bcc W(110) / Mo-terminated A15 Mo3Si(001) junction, listed from the bottom up, matched at 20:6 surface cells, strained by up to 1.7%, each crystal's close-packed rows turned from the last one's by 10°
functional: r²SCAN
remark: an idealized interface; the two crystals' first layers interlock; a layer is distorted or partly rebuilt; a lower structure may exist
interlayer spacing between the lower W and the upper Mo3Si: 0.25 Å